First-principles data

When CdS (F-43m) is measured, the band gap is 2.4 eV (zincblende, 300 K, direct). Calculations on zinc-blende CdS (space group No. 216) with DFT (PBE) yield a theoretical smallest direct gap of 1.032 eV.
Calculations on Ti5Hf3N8 (space group No. 99) with SevenNet-l3i5 (machine-learned potential) yield an energy of formation of -1.76 eV/atom.
Calculations on NbPbO3 (space group No. 221) with DFT (PBEsol) yield a volume of 13.2 Å³/atom.
Calculations on WMo3Te8 (space group Pm) with DFT-LDA yield an energy of formation of -0.19 eV/atom.